DFT results

CuHgF5 in C2/m, Zn substituting for Cu, 1 in 4; GGA-PBEsol; substitution energy: -1.8 eV
Cs4SSe in R-3m, Cl substituting for S, 1 in 4; HSE (remark: doubtful: it includes the strain energy of another functional's geometry); substitution energy: 0.0 eV